Computed values

Formula	Symmetry	Method	Result
Sn6V6Zr	No. 191	r2SCAN	Zr 4d partial density of states at the Fermi level per eV per Zr atom 0.45; V 3d partial density of states at the Fermi level per eV per V atom 0.66; Sn 5s partial density of states at the Fermi level per eV per Sn atom 0.008; Sn 5p partial density of states at the Fermi level per eV per Sn atom 0.096
InZn2Au2Sr	No. 164	r2SCAN	Sr 4d partial density of states at the Fermi level per eV per Sr atom 0.52; Au 5d partial density of states at the Fermi level per eV per Au atom 0.063; Zn 3d partial density of states at the Fermi level per eV per Zn atom 0.007; In 5s partial density of states at the Fermi level per eV per In atom 0.043; In 5p partial density of states at the Fermi level per eV per In atom 0.57
Al4CdPd5	No. 123	r2SCAN	Pd 4d partial density of states at the Fermi level per eV per Pd atom 0.20; Cd 4d partial density of states at the Fermi level per eV per Cd atom 0.007; Al 3p partial density of states at the Fermi level per eV per Al atom 0.31
Al2Ir3La	No. 191	r2SCAN	La 5d partial density of states at the Fermi level per eV per La atom 0.59; La 4f partial density of states at the Fermi level per eV per La atom 0.089; Ir 5d partial density of states at the Fermi level per eV per Ir atom 0.54; Al 3p partial density of states at the Fermi level per eV per Al atom 0.36
Ga2Pd2Hf	No. 59	r2SCAN	Hf 5d partial density of states at the Fermi level per eV per Hf atom 0.91; Pd 4d partial density of states at the Fermi level per eV per Pd atom 0.23; Ga 4s partial density of states at the Fermi level per eV per Ga atom 0.044; Ga 4p partial density of states at the Fermi level per eV per Ga atom 0.25
La4Sb2AsP	P2/m	r2SCAN+rVV10	P 3p partial density of states at the Fermi level per eV per P atom 0.033
Ba2Pd4SnAs3	P-4m2	r2SCAN	Ba 5d partial density of states at the Fermi level per eV per Ba atom 0.43; Pd 4d partial density of states at the Fermi level per eV per Pd atom 0.41; Sn 5s partial density of states at the Fermi level per eV per Sn atom 0.11; Sn 5p partial density of states at the Fermi level per eV per Sn atom 0.44; As 4s partial density of states at the Fermi level per eV per As atom 0.043; As 4p partial density of states at the Fermi level per eV per As atom 0.64
InZn6Ti5	No. 71	r2SCAN	Ti 3d partial density of states at the Fermi level per eV per Ti atom 0.73; Zn 3d partial density of states at the Fermi level per eV per Zn atom 0.011; In 5s partial density of states at the Fermi level per eV per In atom 0.039; In 5p partial density of states at the Fermi level per eV per In atom 0.19